Simulation summary

DFT (r2SCAN) run on Al5Ni2Pt2Ru [P4mm], (110) slab, 8.5 Å slab finished: surface energy σ = 1.58 J/m^2